First-principles data

Ca2BiF (P21/c), (001) surface, 10.3 Å film; HSE06; electron affinity (EA) 2.28 eV
lithium azide (LiN$_3$), (010) surface plane, t$_{film}$ = 6.6 Å; r2SCAN+rVV10; electron affinity (EA) 1.69 eV
BiSbSeTe$_2$, two-dimensional structure; r²SCAN; electron affinity (EA) 4.40 eV
tetragonal HgLi$_2$Se$_4$Si (I-42m), (100) surface plane, t$_{film}$ = 5.7 Å; PBEsol; electron affinity (EA) 3.95 eV
Al$_2$AsInP$_2$, film with its surfaces parallel to the (100) planes, ~8 Å thick, indexed on the ordered crystal's axes, outermost As replaced by N; HSE06; electron affinity (EA) 4.52 eV
monoclinic HfSe$_4$Sn (P2$_1$/m), two-dimensional structure, 2 ML; MS-B86bl; electron affinity (EA) 5.00 eV
rhombohedral ClCsF$_6$ (R-3m), (11-20) surface plane, t$_{film}$ = 5.7 Å; PBEsol+D3; electron affinity (EA) 4.22 eV
rhombohedral Br$_6$Ga$_2$Ra (R3), two-dimensional structure, 1L; rev-vdW-DF2; electron affinity (EA) 3.59 eV
In2PbF4, sheet; r²SCAN; electron affinity (EA) 2.44 eV
monoclinic AsGa$_2$InSb$_2$ (Cm), (010) surface plane, t$_{film}$ = 4.3 Å; r²SCAN; electron affinity (EA) 3.77 eV
RbLiHgF6 (P312), (11-20) surface, 5.4 Å film; HSE12s+SOC; electron affinity (EA) 7.39 eV
rhombohedral MgN$_2$Ti (R-3m), (11-20) surface plane, t$_{film}$ = 10.5 Å; HSE06; electron affinity (EA) 2.94 eV
rhombohedral Ag$_2$Cl$_6$Zr (R-3), (0001) surface plane, t$_{film}$ = 5.8 Å; HSE06; electron affinity (EA) 4.21 eV
CdHg2Zn2Se5 (Imm2), (100) surface, 8.3 Å film; PBEsol; electron affinity (EA) 4.49 eV
KNaPH (P3m1), (11-20) surface, 9.9 Å film; PBEsol; electron affinity (EA) 2.30 eV
monoclinic CdMg$_2$O$_3$ (Cc), (010) surface plane, t$_{film}$ = 15.1 Å; HISS; electron affinity (EA) 2.94 eV